Calculated properties

With GGA-PBE, we obtain for titanium orthosilicate (P6_3mc, no. 186) ((0001)-plane biaxial strain: +1%) a strain energy of 1.881 meV/atom and a mean biaxial stress (tension positive) of 1.444 GPa.
Calculations on Ga6N5P (Cm, no. 8) ((001)-plane biaxial strain: +1%) with PET-MAD-S 1.6 (machine-learned potential) yield a strain energy of 2.143 meV/atom and a mean biaxial stress (tension positive) of 2.769 GPa.
With vdW-DF-cx, we obtain for 2H-SnS2 (P-3m1) (-1% biaxial strain in the (0001) plane) a strain energy of 1.957 meV/atom and a mean biaxial stress (tension positive) of -1.397 GPa.
Calculations on CdZnS2 (P3m1) (+4.5% biaxial strain in the (0001) plane, other dimensions held) with PET-MAD-S 1.6 (machine-learned potential) yield a strain energy of 37.28 meV/atom and a mean biaxial stress (tension positive) of 5.435 GPa.